Simulation summary

| formula | space group | system | method | result |
|---|---|---|---|---|
| Au3In5Sb | Imm2 | (010) surface, 13.9 Å film | BEEF-vdW | surface energy σ 0.43 J m⁻² |
| GeNiPt5Si2(010) surface | #38 | 5.8 Å thick | DFT-PBEsol | WF 5.27 eV |
| CoCu4Pt2(100) surface | #71 | 5.3 Å thick | DFT-PBEsol | WF 4.76 eV |
| HgZn2S3 | Imm2 | - | hybrid DFT (HSE06) | lattice parameter along the a axis 3.930 angstrom; b lattice parameter 11.84 angstrom; c lattice constant 5.613 angstrom; D_calc 5.438 g/cc; average nearest-neighbor distance ⟨d_NN⟩ 2.381 angstrom; shortest interatomic distance 2.343 angstrom |
| F6NiSr2 | #164 | - | SCAN+rVV10 | volume per atom 12.4 Å3/atom |
| delta′-NTi2(101) surface | - | 7.4 Å thick | DFT (r2SCAN) | calculated VBM–CBM gap 0.00 eV |
| MgTe4Y2(110) surface | #12 | 12.2 Å thick | r²SCAN+D3(BJ)+SOC | electron affinity 3.79 eV |
| Au2BaMgZn(100) surface | #119 | 4.3 Å thick | DFT (r2SCAN) | surface energy σ 0.75 J m⁻² |